With rev-vdW-DF2, we obtain for the reaction MeCpH* → (MeCp)* + H* on Ru(0001) (MeCpH: 1-methylcyclopentadiene) a TS C···H distance (bond cleavage) of 1.51 Å, a rigid-slab imaginary frequency at the first-order saddle point, given as a positive number of 935 cm⁻¹, a net QTAIM charge on the adsorbate in the transition state of -0.35 e and a ΔZPE‡ (forward) of -0.13 eV.

With rev-vdW-DF2, we obtain for CH3N* → CH2N* + H* on Mo(111) a TS C···H distance (bond cleavage) of 1.53 Å, a rigid-slab imaginary frequency at the first-order saddle point, given as a positive number of 1010 cm⁻¹, a net QTAIM charge on the adsorbate in the transition state of -1.16 e and a ΔZPE‡ (forward) of -0.14 eV.